We ran optB88-vdW on Mg2Zr4In9Pb (Cm) (close pair) and found that its DOS within ~0.4 eV of EF is 0.486 states/eV per atom.
We ran HSEsol on Y5GeTe4(001) surface (#87) (12.0 Å film) and found that its DOS within ~0.2 eV of EF is 0.418 states/eV per atom.
When a (101)-oriented slab of TiHg (about 14 Å thick, with Cd for the outermost Hg) is calculated with HSE06 hybrid DFT, the DOS within ~0.2 eV of EF is 0.461 states/eV per atom, the spin polarization around the Fermi energy is -1.57 % and the largest atomic spin magnetic moment is 1.468 μB.
We ran DFT (PBEsol) on Pb4STe3 (#12) and found that its volume per atom is 31 Å3/atom.
When SrOs2O6(10-11) surface (#162) (13.6 Å film) is calculated with r²SCAN+D3(BJ), the work function Φ is 4.3 eV.
When CsHgBrI2(100) surface (#11) (7.8 Å film) is calculated with DFT-LDA (remark: doubtful: it includes the strain energy of another functional's geometry), the E_surf is 0.1 J/m².
When vanadium substituting for Co in Co2FeAl (#225) (1 in 16) is calculated with DFT-LDA (remark: doubtful), the DOS within ~0.4 eV of EF is 0.685 states/eV per atom, the spin polarization around the Fermi energy is -26.97 %, the total spin magnetic moment of the cell is 34.96 μB and the largest atomic spin magnetic moment is 2.604 μB.
When a neutral Zn monovacancy (V_{Zn}) (site 3 of 3) in MgCdZn6S8 (#111) (32-atom cell, from the pure elements) is calculated with MS2 (remark: doubtful: it includes the strain energy of another functional's geometry), the defect formation enthalpy ΔHf is 4.2 eV.
When Sb substituting for Ag (Sb_{Ag}) in 3R-silver indium oxide (1 in 7) is calculated with r²SCAN+D3(BJ)-ATM (remark: doubtful: differences from other cells or methods may come from unequal k-meshes, smearings or other settings), the largest atomic spin magnetic moment is 0.303 μB.
When a neutral S monovacancy (V_{S}) (3-fold site) in Ta4AlS8 (#119) (26-atom cell, from the pure elements) is calculated with DFT (PBEsol), the defect formation enthalpy ΔHf is 3.9 eV.
When MgNi3 (#115) is calculated with SCAN+rVV10 (remark: doubtful: it includes the strain energy of another functional's geometry), the enthalpy of formation is -0.1 eV atom⁻¹.
We ran PBEsol+DMFT on Sb substituting for As (site 3 of 3) in Sr2PdNi3As4 (P-4m2) (25% Sb) and found that its largest paramagnetic-state d-shell local moment at long times is 0.185 μB and its largest instantaneous d-shell magnetic moment is 1.007 μB.